DFT results

crystal & case & theory & mean Born effective charge of Ba [e] & mean Born effective charge of Hf [e] & mean Born effective charge of O [e] \\
\hline
monoclinic HfO$_{2}$, space group P21/c, doped with barium (3.12% of cation sites) and containing 1.56% compensating oxygen vacancies & clamped to the polar phase's (001) plane at +3% biaxial strain, in its own lowest orientation, one quasi-random Hf31BaO63 cell & r2SCAN+rVV10 & 2.89 & 5.11 & -2.56 \\